Simulation summary

ordered AlP0.8As0.2 (Cm, monoclinic), V_{Al}^0 (site 1 of 5), 50-atom cell / vdW-DF2 (remark: doubtful: the run may have ended in a false, metastable or unconverged electronic or spin state) / total magnetization of the cell: 0.997 μB / largest local spin magnetic moment μ_spin: 0.256 μB
BrH8ISb2 (P4mm, tetragonal) / HSE06+D3 (remark: doubtful: the differences between the cells may be largely numerical noise or rounding) / Hill shear modulus: 7.78 GPa / Hill-averaged Young's modulus: 20.27 GPa
(010)-oriented Ag2SeSiTe2 surface (Cmc21, orthorhombic), 11.1 Å film / vdW-DF3-opt1 / calculated lowest direct bandgap: 0.821 eV
ordered In0.25Ga0.75P (Pm-3m, cubic) / r2SCAN (remark: doubtful: the cell and its end members may not have kept one structure) / E_mix (ref. InP and GaP, both Fm-3m): 43.26 meV per atom
TiSn3S2Se6 (P3m1), Sc substituting for Ti, 1 in 4 / LDA (remark: doubtful: it includes the strain energy of another functional's geometry) / substitution energy: -1.08 eV
CuLa4Zn (P4/mmm, tetragonal), Cu_{Zn}^0, 24-atom cell, from the pure elements / r2SCAN / E_f: 0.47 eV
MoS4Sn3Te4 (Cm, monoclinic), Mo_{i}^0, 24-atom cell / HISS / N(E) within ~0.4 eV of E_F: 0.187 states/eV per atom
(11-20)-oriented PPdSr surface (P-6m2, hexagonal), 8.2 Å film / HSE06 / calculated E_gap: 0.00 eV
Co5Ir (Cm, monoclinic) / PBEsol+DMFT / calculated E_gap: 0.00 eV
HfPt6Sc (P4/mmm, tetragonal) / HSE06 / calculated E_gap: 0.00 eV
ordered In0.75Ga0.25As (Amm2, orthorhombic) / WC / formation energy per atom: -0.14 eV/atom
RbNbI6 (R-3) / PBEsol / Hill shear modulus: 4.16 GPa / Hill-averaged Young's modulus: 11.10 GPa / single-crystal elastic constant C11: 14.92 GPa / single-crystal elastic constant C12: 7.11 GPa / single-crystal elastic constant C13: 9.48 GPa / single-crystal elastic constant C33: 22.30 GPa
Ge2O12Y5 (C2/m, monoclinic), Se_{O} (site 3 of 4), 1 in 24 / r2SCAN / substitution energy: 2.29 eV
(100)-oriented CrF8Mn2Sr surface (Cmmm, orthorhombic), 10.5 Å film / PBEsol (remark: not the ground state) / net spin moment: 1.17 Bohr magnetons per atom
Si2Ta (P3212, trigonal), Co_{Ta}, 1 in 9 / MACE-MPA-0 (machine-learned potential) / substitution energy: 1.93 eV
HfN3Zr2 (P-6m2, hexagonal), V_{Zr}^0 (site 3 of 3), 48-atom cell, from the pure elements / mBEEF (remark: doubtful: it includes the strain energy of another functional's geometry) / E_f: 3.76 eV
(110)-oriented Cl6Cs2MnTl surface (Fm-3m, cubic), 7.5 Å film / PBEsol / surface formation energy: 0.17 J/m2
InPdSr (P-6m2, hexagonal) / HSE06 / N(E) within ~0.4 eV of E_F: 0.527 states/eV per atom
Bi3CuLa5 (P63/mcm, hexagonal), Co_{Cu}, 1 in 4 / r2SCAN / largest local spin magnetic moment μ_spin: 0.639 μB
(100)-oriented Co2Si2Y surface (I4/mmm, tetragonal), 9.6 Å film / PBEsol / work function φ: 4.28 eV
BCo6Zr2 (Fm-3m, cubic), V_{Zr}^0, 36-atom cell / PBEsol / N(E) within ~0.4 eV of E_F: 0.976 states/eV per atom / spin polarisation near the Fermi level: -43.42 % / total magnetization of the cell: 14.2 μB / largest local spin magnetic moment μ_spin: 0.787 μB
Tl2PdCl3Br (Amm2) / mBEEF (remark: doubtful) / calculated maximum gap around the Fermi energy: 1.376 eV
YScO3 (Imma), Ba substituting for Y, 1 in 6 / HSE12s / calculated maximum gap around the Fermi energy: 3.823 eV / calculated HOMO-LUMO energy gap ΔE_HL: 1.829 eV / total magnetization of the cell: 1 μB / largest local spin magnetic moment μ_spin: 0.698 μB [experiment: YScO3 (amorphous): band gap = 6.0 eV (film)]
(001)-oriented AsHf surface (Cmcm, orthorhombic), 10.9 Å film / HSE06 (remark: doubtful: it includes the strain energy of another functional's geometry) / surface formation energy: 1.90 J/m2